Calculated properties

[r2SCAN] tetragonal ordered Ge0.25Si0.75 [P-4m2, tetragonal], substitutional Li impurity at the Si site (Li_Si), ordered alloy, host site 2g (neighbors: 2 × Si, 2 × Ge, ⟨d⟩ = 2.38 Å) (remark: this charge state isn't settled): d_min(Li–Si), q = -1 = 2.34 Å, off-centre displacement of the Li atom at charge -1 = 0.32 Å
[r2SCAN] diamond cubic Si [Fd-3m], Li on Si's site: d_min(Li–Si), q = 0 = 2.43 Å, off-centre displacement of the Li atom at charge 0 = 0.36 Å, d_min(Li–Si), q = -1 = 2.42 Å, off-centre displacement of the Li atom at charge -1 = 0.35 Å